DFT results

We ran SevenNet-0 (machine-learned potential) on BaCa2CdSi2O8 [P-3m1] and found that its formation energy is -2.70 eV atom⁻¹. We ran HSE06 hybrid DFT on MgSn3PbSe5 [Cm, no. 8] and found that its length of lattice vector a is 13.98 Å, its unit-cell edge length b is 4.204 Å, its unit-cell parameter c is 10.42 Å, its theoretical density is 6.129 g/cm3, its mean nearest-neighbour distance is 2.835 Å and its β (conventional cell) is 119.6 deg. When MgZn5Se6 [R3, no. 146] is calculated with MACE-MPA-0 (machine-learned potential), the average volume per atom is 24.3 A^3/atom. When CuGa3As2Se2 [P-4m2, no. 115] is calculated with r2SCAN0, the calculated E_gap is 1.95 eV. We ran GGA-PBEsol on ZrPdAgTl [F-43m] and found that its N(E) within ~0.2 eV of E_F is 0.381 states/eV per atom and its mean carrier speed at the Fermi energy is 5.183 10⁵ m/s. We ran PET-OMat-S (machine-learned potential) on RbSrCl3 [R-3] and found that its average volume per atom is 37.5 A^3/atom. When CoRhAg14 [Cmmm, no. 65] is calculated with HSE06 hybrid DFT, the calculated E_gap is 0.00 eV. When Na3TaF8 [C2/c] (-2% biaxial strain in the (100) plane) is calculated with GGA-PBEsol (remark: doubtful), the CBM effective mass is 7.26 m_e. When Pt3CuNiAl3 [I4mm] is calculated with GGA-PBEsol, the N(E) within ~0.4 eV of E_F is 0.457 states/eV per atom. When LaTlSeTe [P-6m2, no. 187] (on the lattice of YTlSeTe) is calculated with GGA-PBEsol, the single-crystal elastic constant C33 is 88.96 GPa, the single-crystal elastic constant C44 is 33.83 GPa, the Hill-averaged Poisson ratio is 0.317, the isotropic aggregate V_P is 3.304 km/s, the aggregate shear-wave velocity V_S is 1.710 km/s and the θ_D from elastic constants is 182.9 K. When LaLuP2 [R-3m] is calculated with MACE-MPA-0 (machine-learned potential), the single-crystal elastic constant C44 is 67.06 GPa, the Hill-averaged Poisson ratio is 0.228, the isotropic aggregate V_P is 4.934 km/s, the aggregate shear-wave velocity V_S is 2.929 km/s and the θ_D from elastic constants is 334.1 K. We ran GGA-PBEsol on BaAl4O7 [C2/c, no. 15] (+3.6% uniaxial strain along [001]) and found that its average volume per atom is 14.0 A^3/atom. We ran r2SCAN meta-GGA on Nb3W5 [Im-3m] and found that its N(E) within ~0.2 eV of E_F is 0.454 states/eV per atom. When Y2NiCu [P21/m] is calculated with GGA-PBEsol, the calculated E_gap is 0.00 eV. We ran SevenNet-l3i5 (machine-learned potential) on AgCo [P4/mmm, no. 123] and found that its formation energy is 0.44 eV atom⁻¹. We ran LDA (VWN) on FeCo2Pt5Ni2 [P2/m, no. 10] and found that its magnetic moment per atom is 0.95 μB per atom. When WMo2Se6 [P-6m2, no. 187] (-3% biaxial strain in the (0001) plane) is calculated with DFT-LDA, the calculated E_gap is 0.94 eV. When TiSiC2 [P63mc, no. 186] is calculated with GGA-PBEsol (remark: doubtful), the static ε_r is 19.5. When TiRuRhTl [F-43m, no. 216] (on the lattice of TiRuRhAl) is calculated with HSE06 hybrid DFT, the calculated E_gap is 0.00 eV. When SrMgAg2Ga2 [P-3m1] is calculated with MN12-SX, the N(E) within ~0.2 eV of E_F is 0.312 states/eV per atom. When Ta2W2Cu [I4/mmm, no. 139] is calculated with GGA-PBEsol, the calculated E_gap is 0.00 eV. We ran PET-OMat-S (machine-learned potential) on Fe7Ge [I4/mmm, no. 139] (remark: doubtful: the cell is unstable against strain in DFT) and found that its single-crystal elastic constant C11 is 95.22 GPa, its single-crystal elastic constant C12 is 192.2 GPa, its single-crystal elastic constant C13 is 103.9 GPa, its single-crystal elastic constant C33 is 153.1 GPa and its single-crystal elastic constant C44 is 45.70 GPa. When Zr2CoSb [P21/m] is calculated with PET-OMat-S (machine-learned potential), the polycrystalline shear modulus in the Voigt-Reuss-Hill approximation is 58.62 GPa, the aggregate Young's modulus Y (VRH) is 150.1 GPa, the Hill-averaged Poisson ratio is 0.280, the isotropic aggregate V_P is 5.035 km/s, the aggregate shear-wave velocity V_S is 2.782 km/s and the θ_D from elastic constants is 340.5 K. When Pd2NiSi4 [C2/m, no. 12] is calculated with r2SCAN meta-GGA, the calculated E_gap is 0.00 eV. We ran GGA-PBEsol on V5AlC2 [Immm, no. 71] and found that its formation energy is -0.42 eV atom⁻¹. When tetradymite-type Sb2SeTe2 (-3% biaxial strain in the (11-20) plane) is calculated with SCAN+rVV10, the strain energy is 13.27 meV per atom and the half-trace of the in-plane stress tensor (compression negative) is -2.425 GPa. When BaSrPb2Se4 [P2/m, no. 10] is calculated with GGA-PBEsol, the aggregate shear-wave velocity V_S is 1.989 km/s and the θ_D from elastic constants is 210.8 K. When K3Ag2AuAs2 [P2/c, no. 13] is calculated with r2SCAN meta-GGA, the harmonic mean of the directional hole effective masses is 0.496 m_e and the energy relative to the C2/m ordering is 0.006 meV per atom. When W3Si4 [I4/mmm] is calculated with HSE06 hybrid DFT, the N(E) within ~0.2 eV of E_F is 0.145 states/eV per atom. We ran rVV10 on Ca2FeO3Br [P4/nmm, no. 129] (remark: not the ground state; without LO-TO splitting) and found that its highest phonon wavenumber at q = 0 (without LO–TO splitting) is 599 cm^-1. We ran AM05 on Ti3VMoN5 [R3m, no. 160] and found that its calculated E_gap is 0.00 eV. When RaSnF6 [R-3, no. 148] is calculated with HSE06 hybrid DFT, the single-crystal elastic constant C33 is 82.96 GPa, the single-crystal elastic constant C44 is 14.32 GPa, the Hill-averaged Poisson ratio is 0.160, the isotropic aggregate V_P is 2.923 km/s, the aggregate shear-wave velocity V_S is 1.860 km/s and the θ_D from elastic constants is 241.2 K.